Crystal, Space group, Theory, Calculated band gap [eV]
Hf5Ba3O13, I-4m2, r2SCAN, 4.0